1. Si(111):H, reaction Si2H6(g) + H* → SiH3* + SiH4(g) (exchange with a surface group; the molecule's Si atom gives one of its own H atoms to the leaving group, and takes the surface's) at a surface Si atom, surface cell area 1.15 nm²: r²SCAN+rVV10 r(Si-Si), bond formed, in the product geometry 2.34 Å, Si–H distance for the bond formed in the reaction, in the product 1.49 Å